{"formula": "Ba2AlGeP", "sg": "No. 11", "xc": "r2SCAN+rVV10", "bulk over shear modulus": 1.95, "longitudinal sound speed [km/s]": 3.63, "transverse sound speed [km/s]": 2.00, "mean sound speed [km/s]": 2.23, "Debye temperature [K]": 208, "minimum lattice thermal conductivity [W/(m K)]": 0.42}
{"formula": "FeRuIr6", "sg": "No. 123", "xc": "r2SCAN", "remark": "metallic, and in good metals electrons carry most of the heat", "bulk over shear modulus": 1.61, "longitudinal sound speed [km/s]": 5.60, "transverse sound speed [km/s]": 3.27, "mean sound speed [km/s]": 3.62, "Debye temperature [K]": 448, "minimum lattice thermal conductivity [W/(m K)]": 1.2}
{"formula": "Sr3Pt2Cu4", "sg": "C2/m", "xc": "r2SCAN", "remark": "metallic, and in good metals electrons carry most of the heat", "bulk over shear modulus": 2.26, "longitudinal sound speed [km/s]": 3.69, "transverse sound speed [km/s]": 1.95, "mean sound speed [km/s]": 2.18, "Debye temperature [K]": 231, "minimum lattice thermal conductivity [W/(m K)]": 0.53}
{"formula": "Ca12Al14O33", "sg": "I-4", "xc": "r2SCAN", "bulk over shear modulus": 1.96, "longitudinal sound speed [km/s]": 8.12, "transverse sound speed [km/s]": 4.48, "mean sound speed [km/s]": 4.99, "Debye temperature [K]": 608, "minimum lattice thermal conductivity [W/(m K)]": 1.6, "observed": "Ca12Al14O33 (I-43d): Debye temperature = 604 K (calorimetric, electride C12A7:e-, most free O2- ions replaced by electrons, heat capacity)"}
{"formula": "Zr6Sb2P", "sg": "No. 189", "xc": "r2SCAN", "remark": "metallic, and in good metals electrons carry most of the heat", "bulk over shear modulus": 2.28, "longitudinal sound speed [km/s]": 5.29, "transverse sound speed [km/s]": 2.78, "mean sound speed [km/s]": 3.11, "Debye temperature [K]": 334, "minimum lattice thermal conductivity [W/(m K)]": 0.79}
{"formula": "1T-NbTe2", "sg": "P-3m1", "xc": "r2SCAN+rVV10", "remark": "metallic, and in good metals electrons carry most of the heat", "bulk over shear modulus": 1.38, "longitudinal sound speed [km/s]": 3.08, "transverse sound speed [km/s]": 1.87, "mean sound speed [km/s]": 2.07, "Debye temperature [K]": 205, "minimum lattice thermal conductivity [W/(m K)]": 0.42}
{"formula": "CsFe2S3", "sg": "Cmcm", "xc": "r2SCAN+rVV10", "bulk over shear modulus": 1.58, "longitudinal sound speed [km/s]": 3.22, "transverse sound speed [km/s]": 1.89, "mean sound speed [km/s]": 2.09, "Debye temperature [K]": 213, "minimum lattice thermal conductivity [W/(m K)]": 0.46}
{"formula": "SrPd2Al2", "sg": "P4/nmm", "xc": "r2SCAN", "remark": "metallic, and in good metals electrons carry most of the heat", "bulk over shear modulus": 3.56, "longitudinal sound speed [km/s]": 4.48, "transverse sound speed [km/s]": 2.03, "mean sound speed [km/s]": 2.29, "Debye temperature [K]": 251, "minimum lattice thermal conductivity [W/(m K)]": 0.64}